{"formula": "monoclinic SbAs5S3Se6", "sg": "No. 8", "case": "uniaxially strained by +3% along [100], zero transverse strain", "xc": "PET-OMAD-S+D3(BJ) (machine-learned potential)", "energy relative to the unstrained cell [meV/atom]": 5.737, "uniaxial stress, positive in tension [GPa]": 2.839}
{"formula": "monoclinic ZrPtS4", "sg": "No. 10", "case": "(100) in-plane biaxial strain of +1%", "xc": "LDA", "remark": "doubtful", "hole mass (harmonic mean over directions) [m_e]": 0.644}
{"formula": "trigonal SnHfMoS6", "sg": "No. 156", "xc": "r²SCAN+rVV10", "lattice constant a [Å]": 3.524, "lattice constant c [Å]": 17.57, "density [g/cm³]": 5.146, "mean distance to the nearest neighbour [Å]": 2.507}
{"formula": "triclinic C3I6", "sg": "No. 2", "xc": "r²SCAN+D3(BJ)", "calculated smallest direct gap [eV]": 0.990}
{"formula": "8H-ZnS", "case": "biaxially strained by +2.4% in the (11-20) plane, cell otherwise fixed", "xc": "PBEsol", "hole mass (harmonic mean over directions) [m_e]": 0.405, "energy relative to the unstrained cell [meV/atom]": 11.24, "mean in-plane stress, positive in tension [GPa]": 3.973, "observed": "unstrained ZnS (phase not stated): hole mass = 0.59 m_e"}
{"formula": "orthorhombic ZrTiIr", "sg": "No. 74", "case": "(001) in-plane biaxial strain of +0.5%", "xc": "r2SCAN", "lattice constant a [Å]": 5.406, "lattice constant b [Å]": 5.541, "lattice constant c [Å]": 7.057, "density [g/cm³]": 10.41, "mean distance to the nearest neighbour [Å]": 2.725, "shortest distance from Ir to its first shell of neighbours [Å]": 2.619}
{"formula": "orthorhombic SrLa3Mg4", "sg": "No. 65", "xc": "HSE06", "calculated band gap [eV]": 0.00}
{"formula": "monoclinic CdClI", "sg": "No. 11", "case": "+2.4% axial strain in the [001] direction", "xc": "r²SCAN+D3(BJ)", "calculated smallest direct gap [eV]": 2.853}
{"formula": "monoclinic Hf2MoWO10", "sg": "No. 6", "case": "(001) in-plane biaxial strain of +0.5%", "xc": "MACE-MPA-0 (machine-learned potential)", "volume [Å³ per atom]": 13.6}
{"formula": "tetragonal MgNi5Sn", "sg": "No. 123", "xc": "r2SCAN", "reflectance at 589 nm [%]": 66.48, "refractive index at 589 nm": 2.080, "extinction coefficient at 589 nm": 3.916, "refractive index at 193 nm": 0.932, "extinction coefficient at 193 nm": 1.893}
{"formula": "monoclinic Sn2Sb3O10", "sg": "No. 12", "xc": "r2SCAN", "remark": "doubtful", "lattice constant a [Å]": 5.457, "lattice constant b [Å]": 14.50}
{"formula": "monoclinic FePSe4", "sg": "No. 12", "xc": "PBEsol+DMFT", "largest lasting moment of a d shell in the paramagnet [μB]": 1.171, "largest instantaneous moment of a d shell [μB]": 1.899, "mass enhancement of the quasiparticles": 3.359}
{"formula": "Ca8Pd", "sg": "Fm-3m", "xc": "LDA", "volume [Å³ per atom]": 35.0}
{"formula": "rhombohedral RuBi2AlO6", "sg": "No. 148", "xc": "PBEsol+SOC", "net magnetic moment [μB per atom]": 0.10}
{"formula": "trigonal MoMnGaC", "sg": "No. 164", "xc": "HSE06", "remark": "doubtful", "formation energy [eV per atom]": -0.03}
{"formula": "rhombohedral CIn4Cl6O", "sg": "No. 160", "xc": "MS1", "mean electron effective mass [electron masses]": 1.27}